First-principles data

- MgO in Fm-3m, cleavage on the (111) plane, cut between atomic planes 1.21 Å apart, with O outermost on one side and Mg on the other: HSE06 on r2SCAN geometries (remark: not checked against measurements; may depend on the slab's thickness) work of cleavage into two relaxed (1×1) surfaces 11.51 J/m2
- monolayer of MoS2, then modified (added F: 2.9 per nm²), recoil ejection of F from the surface, kick along the outward normal to the F atom, which has 1 F-Mo bond to the surface and is outermost, 1.40 nm² cell at 0 K: PBEsol on r2SCAN geometries (remark: not checked against measurements) rigid dissociation energy for loss of neutral F (no atoms relaxed) 5.43 eV
- amorphous Ga-Zn oxide (Ga:Zn = 1:5), Zn atom (bonded to 4 O at 1.92 to 2.03 Å), defect-free, quenched sample 4: HSE06 on r2SCAN geometries (remark: such values missed their lab check; a learned potential made the glass) ⁶⁷Zn quadrupolar coupling constant C_Q 16.3 MHz
- interstitially incorporated Zr in amorphous InGaZnO₄, +4 charge state, Fermi level at the middle of the gap, averaged over supercells using the most stable site in each: r²SCAN (remark: not checked against measurements; a learned potential made the glass) incorporation energy with respect to bulk Zr -8.63 eV, solution energy (atomic Zr reference) -14.29 eV
- O vacancy near the interface of monoclinic ZrO₂(001) on amorphous SiO₂, 0.2 Å into the monoclinic ZrO2 from interface 1, total charge 0, reaction: the O vacancy + H2 → 2 H on its cations: HSE (remark: one path at one site in one model; not checked against measurements) activation barrier in the forward direction 0.70 eV, ETS − EFS 1.66 eV, reaction energy -0.97 eV
- silicon monovacancy near the interface of Si₃N₄ with the (001) face of silicon, Si side of interface 1, 3.8 Å in, site bound to 4 Si: HSE (remark: one site in one model; the defect moves or rebonds away from this site; its rebonding leaves an atom further out short of a bond) net spin magnetic moment in charge state -1 1 μ_B, R_min(Si-Si) across the vacancy (charge -1) 2.38 Å, peak single-atom spin from Hirshfeld population analysis, on Si, in the -1 charge state 0.57 μ_B
- SiO₂ (amorphous) with 2.1 × 10¹⁴ OSiMe3/cm² and 2.1 × 10¹⁴ OH/cm², etch step (*O)3Si(OH) + HF(g) + NH3(g) → (*O)2SiF(OH) + *OH + NH3(g) (HF breaking the Si-O back bond, with NH3 as the proton's relay), reaction site: Si, initial bonds to O: 1.60, 1.61, 1.62 and 1.65 Å, bond broken: 1.61 Å, cell area: 1.45 nm²: r2SCAN+rVV10 (remark: one patch of a glass that a learned potential made; one site of one small amorphous model) energy of the highest occupied state of the initial slab, referenced to vacuum -7.00 eV, slab LUMO energy vs. vacuum before the reaction step -1.40 eV, E_HOMO − E_vac of the slab (after the step, any gaseous product desorbed) -6.95 eV, lowest unoccupied orbital energy ε_LUMO of the slab relative to E_vac (post-step, any volatile product removed) -1.31 eV
- polar orthorhombic (Pca21) Hf0.5Zr0.5O2 with Al on 6.25% of the cation sites, Gd on 6.25% of the cation sites and compensating vacancies on 3.12% of the O sites, stress-free, one quasi-random Hf14Zr14Al2Gd2O62 cell, lowest unconstrained path found for polarization reversal in 32 formula units: LDA (remark: not checked against measurements) energy barrier to polarisation reversal, ΔEb 41.7 meV per formula unit
- the aqueous oxidation of the Si-Si bond of Si(OH)F-Si on an edge of a ten-atom cage cut from silicon and capped with H, as on a (100) face (a cluster model of silicon) by H2O2 with NH3, 3 further explicit waters, etchant at 1 mol/L, its parts already together, multistep oxidation: ωB97M-V/SMD//B3LYP-D4 (remark: this method missed its lab check; a lower path may exist) in vacuo electronic energy contribution to the free energy of activation at 25 °C -25.0 kJ mol⁻¹, continuum solvation correction ΔΔG_solv to the free-energy barrier at 25 °C 0.1 kJ mol⁻¹, ΔZPVE term in ΔG‡ (25 °C) 3.2 kJ mol⁻¹, ΔH‡_thermal (25 °C, excl. ZPE) 2.8 kJ mol⁻¹, −TΔS‡ at 25 °C 51.8 kJ mol⁻¹
- decomposition of surface-bound CHCCCHCHO to surface-bound CHCCCHCO and hydrogen adatom on Rh(100): rev-vdW-DF2 r(C···H) of the scissile bond in the transition structure 1.39 Å, transition-state imaginary-mode wavenumber with immobile slab atoms, sign dropped 441 1/cm, net charge on the adsorbate at the saddle point (Bader partitioning) -0.86 e, ΔE_ZPE‡ for the forward reaction -0.16 eV
- initially clean m-HfO₂(1̄11) carrying 10.7 added HBr per nm², recoil ejection of H3O from the surface, centre-of-mass kick of H₃O away from the surface along its normal, not covalently bonded, O lying 1.57 Å below the highest atom, 1.31 nm² cell, 0 K: RPBE on r2SCAN geometries (remark: not checked against measurements; it's an ion on the surface but leaves neutral, so this includes moving an electron) energy required to fully detach neutral H₃O without re-optimisation of either fragment 4.65 eV
- amorphous In-Zn oxide (In:Zn = 1:1), O atom (bonded to 4 In at 2.08 to 2.44 Å), defect-free, quenched sample 7: HSE06 on r2SCAN geometries (remark: such values missed their lab check; a learned potential made the glass) ¹⁷O C_Q -2.26 MHz
- H interstitial in amorphous In-Ga-O (In:Ga = 1:2), site-averaged: DD-PBE0 + transition-state theory with r2SCAN prefactors (remark: a learned potential made the glass; not checked against measurements; leaves out hops that are too fast for the theory, which lowers the mean) log10(rate/s⁻¹) at T = 250 °C, Grotthuss-type proton hop from O to O with the lowest barrier, charge +1 5.9, log10(rate/s⁻¹) at T = 400 °C, Grotthuss-type proton hop from O to O with the lowest barrier, charge +1 7.5
- isolated neutral Lu–Pb atom pair, b = 0 trajectory on the lowest electronic state found, as a function of relative translational energy: scalar-relativistic LDA (remark: not checked against measurements; lacks spin-orbit coupling, which matters here) distance of closest approach at 1 eV 2.111 Å, distance of closest approach at 3 eV 2.013 Å, distance of closest approach at 10 eV 1.810 Å, distance of closest approach at 30 eV 1.564 Å, distance of closest approach at 100 eV 1.274 Å
- non-crystalline Ga-Zn oxide of metal composition Ga:Zn = 2:1, O atom (neighbours Ga at 1.85 Å (which has 4 O), Zn at 1.87 Å (3 O), Zn at 1.96 Å (4 O); 2.86 Å from the defect) at an O vacancy holding one H (charge +1; as H on metal; the missing O was bonded to 2 Ga and 1 Zn; nearest metals Ga at 2.1 Å, Zn at 2.4 Å, Ga at 2.5 Å, Ga at 2.6 Å and Zn at 3.2 Å): HSE06 ΔSCF on r2SCAN geometries (remark: not checked against measurements; a learned potential made the glass; without the cell's charged background, about 0.2 eV higher per unit of positive charge) O 1s chemical shift in binding energy, referenced to the average of all O sites in the defect-free film 0.02 eV
- monoclinic ZrO₂, C-on-O substitution paired with a Sr-on-Zr substitution, charge +2, on the O site with 3 Zr at 2.05 to 2.16 Å, atom: Sr with 6 O at 2.34 to 2.48 Å and 1 C at 2.95 Å, part of the defect: r2SCAN ΔSCF (remark: such values missed their lab check, which had only other elements) Sr 3d binding energy minus that of strontium substituting for zirconium in charge state -2 1.95 eV, initial-state component of the Sr 3d XPS chemical shift, referenced to strontium substituting for zirconium in the -2 charge state 1.92 eV, final-state contribution to the Sr 3d core-level shift relative to Sr on the Zr site in charge state -2 0.03 eV
- tetragonal SrTiO3 in I4/mcm, Tc on Ti's site, charge -1, spin 1, about C2h symmetry, nucleus: O with 1 Ti at 1.86 Å, 1 Tc at 2.02 Å and 4 Sr at 2.75 to 2.80 Å, 2.02 Å from the atom with the most spin, mean of 2 alike: DD-PBE0 on HSE06 geometries (remark: some of the distortion may be the host's own) ¹⁷O Fermi contact term 0.69 MHz, anisotropic ¹⁷O hyperfine coupling constant b (A∥ = a + 2b) 2.04 MHz, quadrupolar coupling constant χ of oxygen-17 -2.02 MHz, spin density integrated over the atom's Voronoi cell 0.053 electrons
- B replacing Si at the Σ5 (210)/[001] symmetric tilt GB in diamond-cubic Si, substitutional on Si, 3.6 Å off the boundary plane, supercell charge -1, area per solute 0.99 nm²: r²SCAN (remark: not checked against measurements; no finite-size charge correction) solute binding energy relative to a substitutional site in bulk Si, negative if bound 0.04 eV
- fluorine-terminated m-HfO₂(1̄11) with a F surface density of 18.3 nm⁻², reaction Hf* + 4 F* + NMe3(g) → Hf vacancy + HfF4(NMe3)(g) at a top Hf atom (originally bonded to 6 F; already out on the surface, 6.3 Å from its lattice site), 1.31 nm² cell of a rebuilt version of the surface: HSE06-D3(BJ)//r2SCAN+rVV10 (remark: not checked against measurements; the surface has many rebuilt forms, and lower ones may exist; the surface is metastable, as it has a lower form) energy of the overall reaction per atom removed 1.30 eV
- lone Ni adatom at a square-microfaceted A step on Os(0001): transition-state theory on RPBE with r2SCAN+rVV10's prefactor (remark: the same calculation in r2SCAN+rVV10 missed its lab check on barriers) rate constant k(25 °C) per path for hops along the step's lower edge 0.042 s⁻¹, rate constant k(100 °C) per path for hops along the step's lower edge 32 s⁻¹, rate constant k(250 °C) per path for hops along the step's lower edge 63000 s⁻¹, rate constant k(400 °C) per path for hops along the step's lower edge 4.2e+06 s⁻¹
- gaseous SiCl(NH2), name: amidochlorosilicon: binary-encounter-Bethe (BEB) theory on Hartree-Fock orbitals with an ωB97M-V threshold (remark: this method missed its lab check) total electron-impact ionization cross section at the peak 8.91 Å²
- gas-phase abstraction pathway from SnCl₂ + CH₃ to SnCl + CH₃Cl: CCSD(T)//ωB97X-D3(BJ) (remark: the same calculation in ωB97M-V missed its lab check on activation energies; a large T1 diagnostic; its basis overbinds saddles with such heavy atoms, so the barrier is probably too low) ΔH‡(298 K) relative to separated reactants on the doublet surface 78.3 kJ mol⁻¹
- vacuum-separated ZrO₂ (001) slab containing 6 cation planes and constructed from the antipolar orthorhombic structure (space group Pbca), indices referred to a 10.1 × 5.3 × 5.1 Å cell, clean surfaces, 2 La substituting for Zr and 1 O vacancy per 53 Å² surface cell, dopants in the top cation layer: r2SCAN on r2SCAN+rVV10 geometries (remark: the same calculation in r2SCAN+rVV10 missed its lab check; the doped film is only metastable with the dopants in the middle) ΔE_seg referenced to the film's central layers (negative if exothermic) -1.184 eV per La
- β-Si3N4(0001) with 6.0 NH2 and 6.0 NH per nm², one impact of a neutral 25 eV Ar atom, incident along the normal, on a line that passes 1.55 Å from H 0.1 Å above the top and 0.40 Å from H 0.8 Å below the top, slab at 0 K, depths below the host's highest atom, negative above it: r2SCAN molecular dynamics (remark: one trajectory, not a mean) kinetic energy of the impinging particle at a simulation time of 37.1 fs 3.66 eV, kinetic energy of the impinging particle at a simulation time of 54.4 fs 1.80 eV, kinetic energy of the impinging particle at a simulation time of 91.4 fs 3.70 eV, kinetic energy of the impinging particle at a simulation time of 119.8 fs 4.03 eV, kinetic energy of the impinging particle at a simulation time of 160.8 fs 4.60 eV, kinetic energy of the impinging particle at a simulation time of 186.6 fs 4.65 eV
- glassy InGaZnO₄, In atom (with a share of the trapped electrons; neighbours O at 2.23, 2.23, 2.25 and 2.41 Å; nearest metal In at 2.98 Å; 1.84 Å from the defect) at an O vacancy holding one H (charge -1; as H on metal; the missing O was bonded to 3 In; nearest metals In at 1.7 Å, In at 1.8 Å, In at 2.2 Å, Zn at 3.1 Å and In at 3.2 Å): r²SCAN (remark: not checked against measurements; a learned potential made the glass; it may ionize in a larger cell; metals trap two of the electrons, and in HSE06 such forms are almost never as stable as charge +1; without the cell's charged background, about 0.2 eV higher per unit of positive charge; with the core hole its sign may differ) In 1s binding energy shift without final-state effects, relative to the In average in the defect-free film 0.15 eV, initial-state contribution to the In 1s binding energy shift, referenced to the same atom with no defect present -0.10 eV
- amorphous CaMgSi2O6, reaction Si-O + NH3 → Si-NH2 + H-O of one molecule with one Si-O bond, at one 1.7 Å bond picked for a low transition state, with the attacked Si bonded to 5 O, and the leaving O to 2 Si at an angle of 126° to the bond: r2SCAN+rVV10 (remark: this method missed its lab check on reaction energies; a learned potential made the glass; other bonds change too; the search is unsure in glasses with a metal) energy change on reaction, starting from the free gas and the gas-free glass (negative when favoured) -0.12 eV
- cubic BAs in #216, As monovacancy, total magnetic moment 1 μB for q = 0 and 0 μB for q = -1: r²SCAN (remark: the same atoms are lower as another defect; the spin is unsure; may be a broken-symmetry spin state) mass-weighted lattice relaxation ΔQ between the 0 and -1 charge states 0.80 amu^½ Å, largest shift in atomic position between the relaxed 0 and -1 charge states 0.04 Å
- clean InP(110), N atom (bonded to H and 2 Si, and to In of the surface) of intact adsorbed SiMe3(NHSiMe3), surface concentration Γ = 0.68 nm⁻²: HSE06 ΔSCF on r2SCAN+rVV10 geometries (remark: its lab check passed, but had no case like this) EB(N 1s) (adsorbate-free surface E_vac = 0, calibrated to one experimental line) 403.53 eV
- (111)-oriented aluminum with 4.8 × 10¹⁴ fluorine atoms/cm² added to its bare surface, recoil ejection of AlF from the surface, single trajectory, E_recoil = 5.486 eV, whole-group kick of AlF (shared ligands counted) outward along the surface normal, 8 Al-Al + 1 F-Al anchoring bonds, Al depth 4.36 Å below the highest atom, 0.83 nm² cell at 0 K: r2SCAN molecular dynamics peak force opposing AlF ejection 3.29 eV/Å, Δz of AlF at F_max 1.08 Å, θ of ejected AlF (from the normal, on clearing the surface) 14 degrees, E∥ of AlF as it clears the surface 0.01 eV, kinetic part of the AlF rovibrational energy at escape 0.29 eV, slab kinetic energy at the moment of AlF escape 0.53 eV
- O₃ on the Ru(0001) surface at a trimethylenemethane precoverage of 2.0 nm⁻², 1.02 nm² cell, tmm: trimethylenemethane: rev-vdW-DF2 (remark: an adsorbed state may be short-lived; it may split as it lands) q_ads (Bader) -0.97 e, adsorption-induced work function change 0.35 eV, harmonic ν_max of the adsorbate 766 1/cm
- SiO₂ on the Si₃N₄ substrate, N atom (bonded to 3 Si at 1.71 to 1.75 Å; 2.8 Å from the defect's centre; 6.4 Å into the amorphous Si3N4 from the other interface) at an N vacancy (charge +1; 6.2 Å into the amorphous Si3N4 from the interface) in a stack: HSE06 ΔSCF (remark: atoms' shifts narrowly missed their lab check; one small model of the interface) N 1s CLS vs. the same atom with the defect absent 0.32 eV
- interstitial O near the interface of orthorhombic HfO2(100) on amorphous SiO2, 5.6 Å into the orthorhombic HfO2 from interface 2, bonded to 3 Hf + 1 O at charge 0, bonded to 3 Hf at charge -2: TASK (remark: one site in one model; the same calculation in HSE06 missed its lab check) trap energy above the o-HfO₂ valence band maximum, 0/-2 transition 1.61 eV